Crystal & Symmetry & Case & Functional & Remark & Result \\
\hline
La2Ru2Ga & C2/c & - & MACE-MPA-0 (machine-learned potential) & - & E$_{form}$ -0.43 eV atom⁻¹ \\
tetragonal Cs$_2$CuMnI$_6$ & #139 & - & r2SCAN+rVV10 & - & net spin moment 0.40 μB per atom \\
monoclinic GaAl$_3$AsPSb$_2$ & #8 & - & PET-OMat-S (machine-learned potential) & - & longitudinal sound speed in the polycrystalline material 5.011 km/s; polycrystalline shear wave velocity 2.866 km/s; Debye temperature derived from elastic moduli 320.2 K \\
HfPt2Cu & - & (100) film, about 8 Å thick ({110} on the underlying tetragonal axes), with Ag for the outermost Cu & LDA & - & electronic DOS in a window of about ±0.2 eV centered on the Fermi energy 0.774 states/eV per atom \\
(100) Ruddlesden–Popper NaLaTiO$_4$ surface & - & 7.5 Å thin film & r²SCAN & - & ionization potential (IP) 5.22 eV \\
Zr$_3$AlC$_2$ MAX phase & - & Cr atom occupying an Al lattice site, 1 out of 6 & GGA-PBEsol & - & electronic DOS in a window of about ±0.4 eV centered on the Fermi energy 0.400 states/eV per atom; spin polarization near E$_F$ -2.38 %; total magnetic moment per cell 3.761 μB; maximum local spin moment 3.576 μB \\
PtTe2 & P-3m1 & Sb substituting for Pt, 1 in 9 & r2SCAN+rVV10 & doubtful & substitution energy 1.56 eV \\
CdNiLa$_2$Sb$_4$ & P$\bar{4}$m2 & neutral Ni-on-Sb antisite defect (site 2 of 3), 32-atom supercell & r²SCAN & - & average outward breathing displacement of the defect's nearest neighbours -0.151 Å; largest host-atom relaxation distance 0.335 Å \\
triclinic K$_2$Cu$_3$Se$_4$O$_{12}$ & #2 & F atom occupying an O lattice site (site 5 of 6), 1 out of 24 & r²SCAN & - & total magnetic moment per cell 5 μB; maximum local spin moment 0.695 μB \\
monoclinic Ga$_6$P$_4$AsSb & #6 & neutral P-site vacancy (site 4 of 4), 24-atom cell, chemical potentials of the pure elements & r²SCAN & - & formation energy E$_f$ 3.42 eV \\
monoclinic CdZn$_2$S$_2$Se & #8 & - & HSE & - & calculated widest gap in the density of states around E$_F$ 2.301 eV; calculated HOMO-LUMO gap 2.301 eV \\
trigonal Ca$_3$Ag$_2$Zn$_2$P$_4$ & #164 & neutral Ag-on-P antisite (3-fold site), 33-atom simulation cell & GGA-PBEsol & - & electronic DOS in a window of about ±0.4 eV centered on the Fermi energy 0.242 states/eV per atom \\
(001) monoclinic Cr$_2$ZrS$_4$ surface & #12 & 10.8 Å thin film & LDA & - & E$_{vac}$ − E$_F$ 4.65 eV \\
(110) orthorhombic ScIrGa$_2$ surface & #63 & 3.8 Å thin film & HSE & - & E$_{vac}$ − E$_F$ 3.90 eV \\
(10$\bar{1}$1) trigonal SrAg$_2$Te$_2$ surface & #164 & 14.2 Å thin film & LDA & - & ionization potential (IP) 4.35 eV \\
CdHgSeTe & Pmc21 & - & Stillinger-Weber (force field) & - & volume 30.8 A^3/atom \\
Ta5NbC6 & P-3m1 & neutral B interstitial, 48-atom cell & BLYP & - & electronic DOS in a window of about ±0.4 eV centered on the Fermi energy 0.313 states/eV per atom \\
Mg2Ga5 & I4/mmm & neutral Ga vacancy (8-fold site), 28-atom cell, Mg-rich & SevenNet-0 (machine-learned potential) & - & formation energy E$_f$ 0.48 eV \\
HfSn$_4$SSe$_9$ & - & As atom occupying a Se lattice site (site 2 of 9) in a sheet, 1 out of 18 & optB86b-vdW & doubtful & E$_{vac}$ − E$_F$ 5.92 eV \\
monoclinic CoZnO$_2$ & #7 & - & GGA-PBEsol & - & a-axis length 3.158 Å; lattice constant b 5.590 Å; lattice constant c 6.052 Å \\
tetragonal Zn$_2$SnGeP$_4$ & #82 & - & GGA-PBEsol & - & calculated widest gap in the density of states around E$_F$ 1.011 eV; calculated HOMO-LUMO gap 1.011 eV \\
(010) monoclinic Pb$_2$HgO$_2$Cl$_2$ surface & #12 & 3.9 Å thin film & sX-LDA & - & calculated electronic band gap 3.66 eV \\
rhombohedral BaMg$_2$Ag$_2$Ga$_2$ & #166 & - & GGA-PBEsol & - & volume 22.6 A^3/atom \\
monoclinic Ni$_5$Cu$_7$ & #12 & Ag atom occupying a Ni lattice site (next to 10 Cu and 2 Ni), 1 out of 15 & PET-OMat-S (machine-learned potential) & - & substitution energy 0.47 eV \\